Calculated properties

DFT (r2SCAN) gives a neutral Ni monovacancy in NiTl2OsO6 (Fm-3m) (vs. pure elements, 40 atoms/cell) (remark: not the ground state) a formation energy E_f of 2.59 eV.

SevenNet-l3i5 (machine-learned potential) gives a neutral Cs monovacancy in Cs2Te3 (Immm) (Cs-rich limit, 35-atom supercell) a formation energy E_f of 1.83 eV.

mBEEF predicts that neutral interstitial Rh in SrRh6SiAs3 (P-6m2) (vs. pure elements, 33 atoms/cell) (remark: doubtful: it includes the strain energy of another functional's geometry) has a formation energy E_f of 3.97 eV.

MACE-MPA-0 (machine-learned potential) predicts that a neutral Sb vacancy (next to 4 La and 2 Y) in La3YSb4 (Cmmm) (32-atom cell, from the pure elements) has a formation energy E_f of 2.72 eV.

DFT (PBEsol) predicts that a neutral Y vacancy in Mg2YAu (F-43m) (32-atom cell, from the pure elements) (remark: doubtful: a reported test of magnetic order or of stability may not show what is said of it) has a formation energy E_f of -0.38 eV.

DFT (PBEsol) predicts that a neutral Mg antisite on the Zn site (site 2 of 2) in MgZn2O3 (Pmn2_1) (vs. pure elements, 48 atoms/cell) has a formation energy E_f of -2.33 eV.

r²SCAN-L gives a neutral Ga monovacancy (site 3 of 3) in Ga3Al3NAs5 (Pm) (vs. pure elements, 24 atoms/cell) (remark: doubtful: it includes the strain energy of another functional's geometry) a formation energy E_f of 3.22 eV.

hybrid DFT (HSE06) gives a neutral Ir monovacancy (8-fold site) in Ir3RhIn4 (I4/mmm) (vs. pure elements, 32 atoms/cell) (remark: doubtful: it includes the strain energy of another functional's geometry) a formation energy E_f of 0.17 eV.

hybrid DFT (HSE06) gives a neutral Zn monovacancy in ordered Mg0.2Zn0.8 (C2/m) (Zn-rich limit, 30-atom supercell) (remark: doubtful: it includes the strain energy of another functional's geometry) a formation energy E_f of 0.40 eV.

MACE-MPA-0 (machine-learned potential) predicts that a neutral Te monovacancy in AgInTe2 (silver indium ditelluride) (P-4m2) (vs. pure elements, 32 atoms/cell) has a formation energy E_f of 1.88 eV.

r²SCAN+SOC gives a neutral Ta monovacancy in HfTa2C2 (Immm) (vs. pure elements, 35 atoms/cell) (remark: doubtful: it includes the strain energy of another functional's geometry) a formation energy E_f of 4.62 eV.

mBEEF predicts that a neutral Sc monovacancy in Sc2HfB6 (P6/mmm) (vs. pure elements, 27 atoms/cell) (remark: doubtful: it includes the strain energy of another functional's geometry) has a formation energy E_f of 5.07 eV.

DFT (PBEsol) gives a neutral Se monovacancy (site 4 of 4) in Mg2Pb5Se7 (P-1) (vs. pure elements, 28 atoms/cell) a formation energy E_f of 2.46 eV.

r²SCAN+SOC predicts that a neutral Ga interstitial in Ca2Ir4Ga3Sn (P-4m2) (30-atom cell, from the pure elements) (remark: doubtful: it includes the strain energy of another functional's geometry) has a formation energy E_f of 0.63 eV.

DFT (PBEsol) gives neutral H in an interstitial position in Sc5Ir3 (P6_3/mcm) (Ir-rich limit, 32-atom supercell) a formation energy E_f of -0.93 eV.

r²SCAN+D3(BJ) predicts that neutral Li in an interstitial position in HfVBr6 (P-31m) (vs. pure elements, 24 atoms/cell) has a formation energy E_f of -1.39 eV.

r²SCAN+rVV10 predicts that a neutral Zr antisite on the La site in La6ZrO12 (R-3) (vs. pure elements, 38 atoms/cell) has a formation energy E_f of -2.43 eV.

MACE-MPA-0 (machine-learned potential) predicts that a neutral Pb antisite on the Ti site in BaPbTi2O6 (Amm2) (vs. pure elements, 30 atoms/cell) (remark: doubtful: it relaxed to a cell whose proportions differ from the given one's by over 8%) has a formation energy E_f of 7.44 eV.

hybrid DFT (HSE06) predicts that a neutral Sn antisite on the In site (site 1 of 3) in Sr2Ag3In4Sn (P-4m2) (vs. pure elements, 30 atoms/cell) (remark: doubtful: it includes the strain energy of another functional's geometry) has a formation energy E_f of -0.12 eV.

MACE-MPA-0 (machine-learned potential) gives a neutral Mg monovacancy (next to 12 Mg) in Mg14MnBi (P-6m2) (vs. pure elements, 32 atoms/cell) a formation energy E_f of 0.72 eV.

DFT (PBEsol) predicts that a neutral Cl monovacancy in a sheet of CdCl2 (cadmium dichloride) (Cl-rich limit, 36-atom supercell) has a formation energy E_f of 3.41 eV.

DFT-LDA predicts that a neutral O monovacancy (site 2 of 4) in YScGe2O7 (C2) (vs. pure elements, 33 atoms/cell) (remark: doubtful: it includes the strain energy of another functional's geometry) has a formation energy E_f of 4.44 eV.

r²SCAN-L predicts that a neutral Co vacancy (next to 6 Al and 2 Ga) in Co6GaAl5 (Cmmm) (36-atom cell, from the pure elements) (remark: doubtful: it includes the strain energy of another functional's geometry) has a formation energy E_f of 0.94 eV.

SG4 predicts that a neutral Ge antisite on the Ag site (site 1 of 2) in Ag2GaGeTe4 (I-4) (vs. pure elements, 32 atoms/cell) (remark: doubtful: it includes the strain energy of another functional's geometry) has a formation energy E_f of 0.99 eV.

BEEF-vdW gives a neutral Fe monovacancy in TiFeSi (Pnma) (vs. pure elements, 24 atoms/cell) (remark: doubtful: it includes the strain energy of another functional's geometry) a formation energy E_f of 1.94 eV.

DFT (r2SCAN) gives a neutral Pb antisite on the Si site (site 4 of 5) in PbSi5Ge6 (P3m1) (vs. pure elements, 36 atoms/cell) (remark: doubtful: the cell's symmetry or starting geometry may have kept it from a lower structure) a formation energy E_f of 0.73 eV.

hybrid DFT (HSE06) gives a neutral Sr monovacancy (site 2 of 2) in Sr3ScTi2O9 (P-3m1) (vs. pure elements, 30 atoms/cell) (remark: doubtful: it includes the strain energy of another functional's geometry) a formation energy E_f of 10.62 eV.

vdW-DF3-opt1 gives a neutral Te monovacancy (site 1 of 3) in Zn8SSeTe6 (Pmm2) (vs. pure elements, 32 atoms/cell) (remark: doubtful: it includes the strain energy of another functional's geometry) a formation energy E_f of 2.97 eV.

PET-OMat-S (machine-learned potential) gives a neutral Zn monovacancy in LaPd4Zn (Cmmm) (vs. pure elements, 36 atoms/cell) a formation energy E_f of 2.08 eV.

rMS-RPBEl predicts that a neutral Ca monovacancy in CaIrPtSi2 (P4/nmm) (vs. pure elements, 30 atoms/cell) (remark: doubtful: it includes the strain energy of another functional's geometry) has a formation energy E_f of 3.53 eV.

r²SCAN+rVV10 gives a neutral Ni antisite on the Pd site (next to 2 Fe, 4 Ni and 6 Pd) in FePd2Ni (P2/m) (vs. pure elements, 32 atoms/cell) (remark: doubtful: it includes the strain energy of another functional's geometry) a formation energy E_f of 0.04 eV.

SevenNet-l3i5 (machine-learned potential) gives a neutral Se monovacancy in HgZn3S3Se (R3m) (vs. pure elements, 32 atoms/cell) a formation energy E_f of 2.14 eV.